First-principles data

Compound; Symmetry; Functional; Volume [Å³ per atom]
rhombohedral Ge3Te4; R-3m; r2SCAN; 28
triclinic La2MgCrO6; P-1; r2SCAN; 12
Ni5Pt4; I4/mmm; r2SCAN; 13
trigonal Hf2Zr3N4; P-3m1; r2SCAN; 13
tetragonal NiGaCrO4; P4122; r2SCAN; 10
monoclinic LiYW2O8; P2/c; r2SCAN; 12
monoclinic Pt2Ge5; C2/c; LDA; 17
tetragonal ordered Hf0.5Zr0.5N; P4/mmm; r2SCAN; 12
Sn2Te5; C2/m; r2SCAN; 32
tetragonal Rb2CaCl4; I4/mmm; r2SCAN; 34
monoclinic Hf5TaN6; C2/m; r2SCAN; 11
hexagonal La3Hg; P63/mmc; PBEsol; 30
hexagonal HfOsGe; P-62m; r2SCAN; 16
rhombohedral CoNi4; R-3m; r2SCAN; 11
La5AuTe4; I4/m; r2SCAN+rVV10; 33
orthorhombic ordered Mg0.5Zn0.5Se; Pmn21; HSEsol; 24
SrCo4O8; R-3m; HSE06; 12
La8SnBi5; I-4; r2SCAN; 35
Sc2MnNi3; R-3m; r2SCAN; 14
tetragonal ordered Mg0.5Hg0.5Se; I-42d; r2SCAN+rVV10; 27
monoclinic Sc2VTe4; C2/m; r2SCAN; 28
rhombohedral HgCo15(CO3)16; R-3; r2SCAN+U; 10
trigonal AlSiTe3; P-31m; optB86b-vdW; 29
sulvanite Cu3NbSe4; P-43m; r2SCAN+rVV10; 22